## Cd3Zn2SeTe4 (R3m), (11-20) surface, 6.6 Å film
GGA-PBEsol results
electron affinity: 3.8 eV

## (010) ordered RbAuSe0.5Te0.5 surface (Amm2, #38), 10.5 Å film
HSEsol results
remark: doubtful: the cells may differ in a second way, such as a distortion that only some of them made, so their differences needn't come from the stated change
electron affinity: 2.3 eV

## (11-20) ordered LaAs0.5Sb0.5 surface (P6_3/mmc, #194), 8.8 Å film
WC results
electron affinity: 3.0 eV

## (010) KGeF2Cl surface (P2_1/m, #11), 5.9 Å film
r²SCAN results
electron affinity: 1.9 eV

## ordered Hf0.5Zr0.5S1.5Te0.5 (Pm, #6), two-dimensional crystal, 1 layer
TM results
remark: doubtful
electron affinity: 4.9 eV

## (110) ZnO surface (I4cm, #108), 9.0 Å film
r²SCAN results
electron affinity: 4.3 eV
experiment: ZnO (P63mc): electron affinity 4.35 eV (approximate)

## (010) ordered Hg0.25Zn0.75Te surface (Cm, #8), 6.5 Å film
HSE results
electron affinity: 3.5 eV

## (010) ordered Cd0.5Zn0.5O surface (Pna2_1, #33), 6.9 Å film
LDA results
electron affinity: 5.3 eV

## HfSeTe (C2/m, #12), two-dimensional crystal, 1 layer
MS0 results
electron affinity: 4.8 eV

## (110) RbLiO surface (Pnma, #62), 9.2 Å film
HSE results
electron affinity: 0.9 eV

## KLiO (Cmce), (110) surface, 12.8 Å film
PBEsol+D3(BJ) results
electron affinity: 1.1 eV

## (101) Rb2OsO4 surface (I-42m, #121), 10.2 Å film
GGA-PBEsol results
electron affinity: 3.2 eV

## BaCuBiTe3 (P21/m), (010) surface, 4.4 Å film
HLE16 results
electron affinity: 3.9 eV

## PbCdSn2S4 (Pm), sheet, 2 layers
rVV10 results
remark: doubtful: this method may have relaxed the cell to another structure than the given one
electron affinity: 3.4 eV

## SrInBF6 (P1), sheet, 2 layers
LDA results
remark: doubtful
electron affinity: 5.6 eV

## (110) CdF2 surface (P4_2/mnm, #136), 18.1 Å film
r²SCAN results
electron affinity: 5.2 eV
experiment: CdF2 (fluorite, Fm-3m): electron affinity 4 eV (single crystal, photoemission yield)